DFT results

Formula  Theory  Remark  Energy referenced to the bulk hexagonal wurtzite (P63mc) crystal [meV per cation]
bulk body-centred tetragonal (P42/mnm) AlN  LDA on r2SCAN+rVV10 geometries  not checked against measurements  81.2